ScIn<sub>3</sub>S<sub>6</sub> (#15) by r2SCAN+rVV10 => calculated band gap 1.72 eV
CoFeTe₂ (Pc), (010)-oriented surface by r2SCAN meta-GGA => surface energy σ 0.56 J/m²
Cs<sub>3</sub>RbAu<sub>4</sub> (#221) by r2SCAN meta-GGA => net magnetization 0.00 μB per atom
Ca<sub>3</sub>Ag<sub>4</sub>Au<sub>3</sub> (#62) by r2SCAN meta-GGA => volume per atom 21.9 Å^3/atom